First-principles data

Compound & Method & Remark & Hopping barrier on the upper terrace [eV] & Hopping barrier along the step's foot [eV] & Barrier for descending the step by a hop, from its upper edge [eV] & Ehrlich-Schwoebel barrier by a hop (descent saddle less terrace saddle) [eV] & Barrier for descending the step by exchange, from its upper edge [eV] & Ehrlich-Schwoebel barrier by exchange (descent saddle less terrace saddle) [eV] \\
\hline
isolated Co adatom at the A-type step (square microfacet) of Mg(0001) & RPBE & the same calculation in r2SCAN+rVV10 missed its lab check on barriers; the adatom is metastable, as it's lower once it enters or rearranges the surface & 0.072 & 0.544 & 0.417 & 0.236 & 0.016 & -0.165 \\